Relaxed structures from a DFT study of AlH3(N(CH3)3) adsorbed on Al-terminated γ-TiAl(110) precovered with 3.7 N(CH3)2 per nm²

They can include metastable forms and reference structures, such as a clean host or a free molecule. Learned potentials proposed many of the starting structures, and made any amorphous part.

A slab (Al49C13H42N6Ti36), relaxed in rev-vdW-DF2 with the first 48 atoms held:
146
Lattice="12.1905 0 0 -4.0635 11.2331 0 0 0 30" pbc="T T F"
Al 0 1.404 6
Al 4.064 1.404 6
Al 8.127 1.404 6
Al 0 4.212 6
Al 4.064 4.212 6
Al 8.127 4.212 6
Al 0 7.021 6
Al 4.064 7.021 6
Al 8.127 7.021 6
Al 0 9.829 6
Al 4.064 9.829 6
Al 8.127 9.829 6
Ti 2.032 0 7.404
Ti 6.095 0 7.404
Ti 10.159 0 7.404
Ti 2.032 2.808 7.404
Ti 6.095 2.808 7.404
Ti 10.159 2.808 7.404
Ti -2.032 5.617 7.404
Ti 2.032 5.617 7.404
Ti 6.095 5.617 7.404
Ti -2.032 8.425 7.404
Ti 2.032 8.425 7.404
Ti 6.095 8.425 7.404
Al 0 1.404 8.808
Al 4.064 1.404 8.808
Al 8.127 1.404 8.808
Al 0 4.212 8.808
Al 4.064 4.212 8.808
Al 8.127 4.212 8.808
Al 0 7.021 8.808
Al 4.064 7.021 8.808
Al 8.127 7.021 8.808
Al 0 9.829 8.808
Al 4.064 9.829 8.808
Al 8.127 9.829 8.808
Ti 2.032 0 10.212
Ti 6.095 0 10.212
Ti 10.159 0 10.212
Ti 2.032 2.808 10.212
Ti 6.095 2.808 10.212
Ti 10.159 2.808 10.212
Ti -2.032 5.617 10.212
Ti 2.032 5.617 10.212
Ti 6.095 5.617 10.212
Ti -2.032 8.425 10.212
Ti 2.032 8.425 10.212
Ti 6.095 8.425 10.212
Al -0.024 1.444 11.636
Al 4.083 1.372 11.64
Al 8.119 1.404 11.599
Al 0.02 4.174 11.633
Al 4.061 4.191 11.606
Al 8.104 4.237 11.613
Al 0.012 7.032 11.628
Al 4.041 7.033 11.601
Al 8.139 6.989 11.617
Al 4.085 9.813 11.605
Al 8.115 9.843 11.626
Al -0.005 9.847 11.655
Ti 5.99 5.603 12.934
Ti 1.902 0.031 12.995
Ti 2.165 2.796 13.003
Ti 9.961 2.811 13.026
Ti -1.902 5.551 12.983
Ti -2.086 8.421 13.028
Ti 6.177 8.414 13.008
Ti 2.159 11.225 12.98
Ti 10.146 0.037 13.064
Ti 6.104 2.808 13.073
Ti 2.033 5.595 13.088
Ti 2.011 8.439 13.053
Al 4.16 7.06 14.247
H 1.862 4.19 14.348
Al -0.076 7.033 14.339
Al 4.14 9.793 14.283
Al -0.084 1.425 14.408
Al 8.064 4.277 14.422
Al 8.175 6.99 14.357
Al -0.08 9.789 14.407
Al 4.133 1.363 14.452
Al -0.11 4.212 14.544
Al 4.23 4.193 14.555
Al 8.1 1.404 14.748
Al 8.207 9.807 14.655
Al 2.28 5.776 15.831
N -0.026 2.752 15.935
N 8.074 5.706 15.905
N 0.054 11.131 15.875
H 2.157 10.938 16.044
H 2.065 2.492 16.224
H 3.559 4.527 16.18
H 10.165 5.51 16.194
H 5.968 5.75 16.158
H 10.065 2.923 16.25
H -2.025 11.168 16.329
N 8.082 9.73 16.514
H 6.43 11.004 16.521
N 7.899 1.477 16.609
H 6.974 3.359 16.568
H 0.995 5.115 16.589
C 6.878 5.931 16.748
C 1.275 11.012 16.685
C 1.138 2.533 16.813
C 10.988 2.801 16.829
C 9.252 5.62 16.796
C -1.056 11.148 16.84
H -2.452 8.501 16.909
H 3.182 8.716 16.871
H 6.848 6.973 17.116
H 4.427 10.744 17.052
H 4.573 7.649 17.195
C 7.016 10.386 17.215
H 5.44 0.658 17.342
C 7.319 2.603 17.289
H 1.212 10.117 17.331
H 1.01 1.581 17.352
H 10.911 1.871 17.413
H 9.352 6.519 17.418
H 0.904 7.962 17.4
C 8.898 8.985 17.431
H 3.099 0.788 17.51
H -1.091 3.642 17.538
H 9.154 4.754 17.467
H -1.003 10.245 17.47
C 8.222 0.447 17.562
H 1.219 3.343 17.556
H 6.885 5.258 17.623
C 3.595 7.98 17.572
N 2.673 6.826 17.666
H 6.32 9.66 17.697
H 6.427 2.317 17.895
H 8.028 3.08 18.003
H 8.315 8.204 17.965
H 7.396 11.037 18.035
H 7.366 0.231 18.238
H 9.07 0.728 18.225
C 1.358 7.308 18.159
H -2.877 9.637 18.231
H 4.213 5.515 18.299
H 0.695 6.451 18.324
C 3.221 5.844 18.633
H 3.724 8.448 18.566
H 2.555 4.973 18.683
H 1.492 7.872 19.099
H 3.301 6.307 19.633

A slab (Al49C13H42N6Ti36), relaxed in rev-vdW-DF2 with the first 48 atoms held:
146
Lattice="12.1905 0 0 -4.0635 11.2331 0 0 0 30" pbc="T T F"
Al 0 1.404 6
Al 4.064 1.404 6
Al 8.127 1.404 6
Al 0 4.212 6
Al 4.064 4.212 6
Al 8.127 4.212 6
Al 0 7.021 6
Al 4.064 7.021 6
Al 8.127 7.021 6
Al 0 9.829 6
Al 4.064 9.829 6
Al 8.127 9.829 6
Ti 2.032 0 7.404
Ti 6.095 0 7.404
Ti 10.159 0 7.404
Ti 2.032 2.808 7.404
Ti 6.095 2.808 7.404
Ti 10.159 2.808 7.404
Ti -2.032 5.617 7.404
Ti 2.032 5.617 7.404
Ti 6.095 5.617 7.404
Ti -2.032 8.425 7.404
Ti 2.032 8.425 7.404
Ti 6.095 8.425 7.404
Al 0 1.404 8.808
Al 4.064 1.404 8.808
Al 8.127 1.404 8.808
Al 0 4.212 8.808
Al 4.064 4.212 8.808
Al 8.127 4.212 8.808
Al 0 7.021 8.808
Al 4.064 7.021 8.808
Al 8.127 7.021 8.808
Al 0 9.829 8.808
Al 4.064 9.829 8.808
Al 8.127 9.829 8.808
Ti 2.032 0 10.212
Ti 6.095 0 10.212
Ti 10.159 0 10.212
Ti 2.032 2.808 10.212
Ti 6.095 2.808 10.212
Ti 10.159 2.808 10.212
Ti -2.032 5.617 10.212
Ti 2.032 5.617 10.212
Ti 6.095 5.617 10.212
Ti -2.032 8.425 10.212
Ti 2.032 8.425 10.212
Ti 6.095 8.425 10.212
Al 8.111 1.373 11.585
Al 4.094 1.453 11.639
Al -0.006 4.18 11.646
Al 8.144 4.213 11.577
Al -0.003 6.999 11.577
Al 8.145 7.06 11.594
Al 4.025 9.771 11.613
Al 0.009 9.851 11.599
Al 8.146 9.872 11.635
Al 0.002 1.382 11.675
Al 4.052 4.207 11.675
Al 4.035 7.01 11.661
Ti 10.14 5.654 12.89
Ti 2.194 0.028 12.999
Ti 10.069 2.735 13.023
Ti 6.174 5.62 12.953
Ti 1.882 8.414 12.968
Ti 6.206 8.432 12.962
Ti -2.019 8.486 13.021
Ti 5.908 11.182 12.978
Ti 6.294 2.803 13.053
Ti 2.058 11.218 13.066
Ti 1.933 2.788 13.258
Ti 1.962 5.579 13.253
Al -0.142 7.022 14.236
Al 4.215 1.444 14.317
Al 4.308 4.179 14.333
Al -0.2 1.382 14.442
Al -0.458 4.198 14.45
Al 4.171 6.972 14.383
Al 8.155 7.042 14.449
Al 3.997 9.742 14.4
Al 8.142 9.825 14.39
Al 8.246 4.285 14.466
Al 8.214 1.388 14.7
Al 0.014 9.833 14.737
H 1.459 2.377 15.027
H 1.625 5.967 15.067
Al 1.883 4.207 15.52
N 4.015 8.316 15.877
N 8.116 11.22 15.862
H 2.089 0.245 16.035
N 8.234 5.669 15.985
H 0.163 4.174 16.092
H 1.919 8.064 16.051
H 6.133 5.634 16.225
H -1.863 5.84 16.266
H 6.091 8.461 16.278
H 6.04 11.116 16.333
N 8.16 1.495 16.557
N -0.057 9.712 16.613
C -2.827 11.139 16.637
H 6.57 0.149 16.678
H -0.448 7.64 16.675
C 2.786 8.275 16.685
H 9.75 2.85 16.795
C 7.04 5.6 16.847
C 5.137 8.43 16.823
C 7.016 11.105 16.835
C 9.407 5.836 16.866
H 4.353 0.516 17.013
H -2.63 10.099 16.951
H 2.614 9.235 17.2
C 7.165 0.806 17.328
H 4.406 3.915 17.317
C -0.365 8.514 17.346
C 8.956 2.36 17.384
H 7.028 4.665 17.438
H 3.927 5.631 17.416
H 9.342 6.797 17.409
H 5.031 9.345 17.43
H 7.126 10.175 17.419
H 1.151 0.521 17.546
H 11.121 0.716 17.545
H 2.772 2.177 17.532
H 2.88 7.497 17.463
H 5.147 7.572 17.519
C 0.106 10.8 17.543
N 2.327 4.245 17.562
H 9.469 5.025 17.611
H 7.029 6.449 17.555
H 6.458 1.508 17.831
C 3.737 4.629 17.82
H 1.063 2.589 17.88
H 8.345 3.149 17.873
H 1.496 6.176 17.873
H -1.332 8.586 17.897
H 7.616 0.185 18.139
C 2.108 2.869 18.065
H 0.411 8.285 18.114
H 9.442 1.802 18.217
H 0.377 4.818 18.152
H 0.959 10.635 18.238
H -0.789 10.931 18.192
C 1.409 5.165 18.284
H 3.935 4.621 18.907
H 2.316 2.822 19.149
H 1.666 5.179 19.357

A slab (Al49C13H42N6Ti36), relaxed in rev-vdW-DF2 with the first 48 atoms held:
146
Lattice="12.1905 0 0 -4.0635 11.2331 0 0 0 30" pbc="T T F"
Al 0 1.404 6
Al 4.064 1.404 6
Al 8.127 1.404 6
Al 0 4.212 6
Al 4.064 4.212 6
Al 8.127 4.212 6
Al 0 7.021 6
Al 4.064 7.021 6
Al 8.127 7.021 6
Al 0 9.829 6
Al 4.064 9.829 6
Al 8.127 9.829 6
Ti 2.032 0 7.404
Ti 6.095 0 7.404
Ti 10.159 0 7.404
Ti 2.032 2.808 7.404
Ti 6.095 2.808 7.404
Ti 10.159 2.808 7.404
Ti -2.032 5.617 7.404
Ti 2.032 5.617 7.404
Ti 6.095 5.617 7.404
Ti -2.032 8.425 7.404
Ti 2.032 8.425 7.404
Ti 6.095 8.425 7.404
Al 0 1.404 8.808
Al 4.064 1.404 8.808
Al 8.127 1.404 8.808
Al 0 4.212 8.808
Al 4.064 4.212 8.808
Al 8.127 4.212 8.808
Al 0 7.021 8.808
Al 4.064 7.021 8.808
Al 8.127 7.021 8.808
Al 0 9.829 8.808
Al 4.064 9.829 8.808
Al 8.127 9.829 8.808
Ti 2.032 0 10.212
Ti 6.095 0 10.212
Ti 10.159 0 10.212
Ti 2.032 2.808 10.212
Ti 6.095 2.808 10.212
Ti 10.159 2.808 10.212
Ti -2.032 5.617 10.212
Ti 2.032 5.617 10.212
Ti 6.095 5.617 10.212
Ti -2.032 8.425 10.212
Ti 2.032 8.425 10.212
Ti 6.095 8.425 10.212
Al -0.02 1.37 11.635
Al 4.081 1.393 11.64
Al 8.125 1.425 11.597
Al 0.001 4.213 11.617
Al 4.043 4.189 11.623
Al 8.146 4.236 11.625
Al 4.064 7.002 11.594
Al 8.108 7.027 11.643
Al 0.022 7.055 11.637
Al 4.063 9.831 11.594
Al 0.025 9.817 11.654
Al 8.103 9.839 11.652
Ti 1.964 2.768 12.958
Ti 6.151 2.82 12.954
Ti 10.164 2.81 13.047
Ti 2.032 5.617 13.046
Ti 6.026 5.599 12.952
Ti -1.955 5.658 12.962
Ti -2.133 8.443 13.008
Ti 2.161 8.443 12.984
Ti -1.932 11.208 13.005
Ti 5.969 11.219 12.981
Ti 6.065 8.428 13.064
Ti 2.06 11.23 13.074
Al 8.116 1.457 14.318
Al 0.005 4.212 14.349
Al 4.075 6.969 14.317
Al 0.016 1.404 14.416
Al 4.083 4.192 14.428
Al 8.103 4.226 14.412
Al -0.002 7.021 14.426
Al 4.04 1.401 14.468
Al 8.133 7.027 14.462
Al 0.087 9.813 14.503
Al 8.035 9.842 14.489
Al 4.067 9.828 14.692
N 12.134 0.068 15.923
N 4.051 2.822 15.935
N 8.128 5.601 15.91
N 0.057 8.349 15.935
H 10.024 0.181 16.161
H 6.154 2.737 16.245
H 1.944 2.899 16.207
H -1.952 5.576 16.171
H 6.026 5.668 16.228
H 2.167 8.238 16.177
H -2.041 8.421 16.282
H -2.026 11.201 16.275
N 4.079 9.821 16.551
H 7.103 0.403 16.744
H 5.111 7.998 16.72
C 1.097 0.015 16.841
C 10.934 0.235 16.767
C 5.223 2.706 16.829
C 2.863 2.961 16.806
C 9.324 5.461 16.769
C 6.958 5.661 16.811
C 1.259 8.212 16.787
C -1.102 8.381 16.852
H 9.346 4.457 17.234
H 10.968 1.215 17.28
H 2.876 3.936 17.326
H 1.222 7.26 17.348
H 5.185 1.75 17.386
H 6.998 6.572 17.437
C 4.641 8.765 17.357
C 3.536 10.875 17.368
H 1.108 0.908 17.489
H 6.95 4.788 17.484
H -1.102 7.489 17.499
H 1.302 9.039 17.518
H -1.038 9.266 17.509
H -3.043 10.362 17.495
H 6.83 10.675 17.535
H 2.854 2.167 17.571
H 5.226 3.527 17.567
H 9.315 6.209 17.578
H 8.386 0.154 17.97
H 3.874 8.266 17.991
H 5.425 9.137 18.053
H 2.785 10.501 18.098
H 10.308 3.073 18.93
H 9.627 1.494 19.449
H 8.203 4.17 19.368
C 10.145 2.407 19.788
H 7.478 2.606 19.874
H -1.741 5.585 19.996
H 11.117 2.141 20.223
C 8.028 3.499 20.218
N 9.332 3.113 20.805
H 7.434 4.029 20.974
Al 10.338 4.811 21.409
H 8.562 1.317 21.66
C 9.111 2.223 21.969
H -0.502 4.15 21.977
H 10.082 1.938 22.393
H 9.29 5.404 22.474
H 8.533 2.762 22.73

A slab (Al48C10H30N5Ti36), relaxed in rev-vdW-DF2 with the first 48 atoms held:
129
Lattice="12.1905 0 0 -4.0635 11.2331 0 0 0 30" pbc="T T F"
Al 0 1.404 6
Al 4.064 1.404 6
Al 8.127 1.404 6
Al 0 4.212 6
Al 4.064 4.212 6
Al 8.127 4.212 6
Al 0 7.021 6
Al 4.064 7.021 6
Al 8.127 7.021 6
Al 0 9.829 6
Al 4.064 9.829 6
Al 8.127 9.829 6
Ti 2.032 0 7.404
Ti 6.095 0 7.404
Ti 10.159 0 7.404
Ti 2.032 2.808 7.404
Ti 6.095 2.808 7.404
Ti 10.159 2.808 7.404
Ti -2.032 5.617 7.404
Ti 2.032 5.617 7.404
Ti 6.095 5.617 7.404
Ti -2.032 8.425 7.404
Ti 2.032 8.425 7.404
Ti 6.095 8.425 7.404
Al 0 1.404 8.808
Al 4.064 1.404 8.808
Al 8.127 1.404 8.808
Al 0 4.212 8.808
Al 4.064 4.212 8.808
Al 8.127 4.212 8.808
Al 0 7.021 8.808
Al 4.064 7.021 8.808
Al 8.127 7.021 8.808
Al 0 9.829 8.808
Al 4.064 9.829 8.808
Al 8.127 9.829 8.808
Ti 2.032 0 10.212
Ti 6.095 0 10.212
Ti 10.159 0 10.212
Ti 2.032 2.808 10.212
Ti 6.095 2.808 10.212
Ti 10.159 2.808 10.212
Ti -2.032 5.617 10.212
Ti 2.032 5.617 10.212
Ti 6.095 5.617 10.212
Ti -2.032 8.425 10.212
Ti 2.032 8.425 10.212
Ti 6.095 8.425 10.212
Al 4.097 1.432 11.618
Al 8.107 1.396 11.628
Al 0.004 4.172 11.624
Al 4.062 4.212 11.634
Al 8.131 4.228 11.618
Al -0.004 7.005 11.575
Al 4.046 7.047 11.639
Al 8.145 7.037 11.636
Al 0.003 9.846 11.592
Al 4.031 9.796 11.632
Al -0.013 1.371 11.665
Al 8.149 9.858 11.656
Ti -1.979 5.609 12.919
Ti 2.185 0.008 12.999
Ti 10.098 2.78 13.046
Ti 2.019 5.607 13.032
Ti 6.05 5.639 12.966
Ti -1.991 8.448 13.043
Ti 1.873 8.44 12.972
Ti 6.201 8.462 13.005
Ti 5.934 11.197 13.021
Ti 2.013 2.769 13.055
Ti 6.177 2.833 13.054
Ti 2.032 11.225 13.084
Al 4.139 1.456 14.336
Al -0.034 4.186 14.341
Al 4.08 4.212 14.341
Al -0.028 6.973 14.282
Al -0.104 1.419 14.448
Al 8.19 4.271 14.432
Al 4.066 6.989 14.408
Al 8.15 7.047 14.446
Al 3.953 9.759 14.464
Al 8.219 9.836 14.47
Al 8.146 1.41 14.7
Al 0.005 9.833 14.73
N 0.04 0.043 15.892
N 8.195 5.649 15.922
N 3.963 8.313 15.912
H 2.136 0.3 16.088
H 1.859 8.134 16.122
H 6.088 5.646 16.194
H -1.89 5.709 16.204
H 6.054 8.423 16.275
H 6.082 11.095 16.29
N 8.163 1.465 16.55
H -0.722 7.731 16.634
N -0.097 9.743 16.586
C 1.25 0.203 16.722
H 9.583 3.004 16.718
C 2.756 8.122 16.747
C 7.003 5.584 16.798
C 9.381 5.793 16.798
C 5.112 8.366 16.838
H 2.762 11.099 16.768
C 7.034 11.156 16.831
H 4.555 0.498 16.977
C 8.897 2.413 17.346
H 9.367 6.779 17.294
H 2.811 7.153 17.277
C -0.528 8.577 17.315
C 7.394 0.579 17.384
H 1.161 1.107 17.354
H 6.981 4.639 17.366
H -2.688 10.56 17.381
H 11.073 0.801 17.497
H 7.02 6.417 17.521
H 5.122 7.469 17.479
H 2.674 8.924 17.5
H 5.028 9.247 17.497
H 7.163 10.26 17.463
C 0.194 10.813 17.509
H 9.389 5.019 17.581
H 8.223 3.106 17.894
H -1.472 8.757 17.878
H 6.667 1.132 18.015
H 8.043 0.003 18.084
H 9.505 1.911 18.128
H 0.227 8.248 18.062
H 1.017 10.545 18.204
H -0.679 11.059 18.151
